Simulation summary

* bare silicon (001) surface with a 2×1 reconstruction, band of the As-H stretch of AsH2 bonded to Si (the higher in wavenumber of 2 such; one mode per cell) at the reacting site after the step AsH3(g) → AsH2* + H* (at the two atoms of one dimer (bare Si and bare Ge)), computational cell 2.4 nm² in area: r2SCAN+rVV10 (remark: not checked against measurements; this method's intensities are noisy on Si and Ge, and weak ones by twofold or more; the product may have lower forms) surface-normal component of the infrared intensity per cell 3.8 km/mol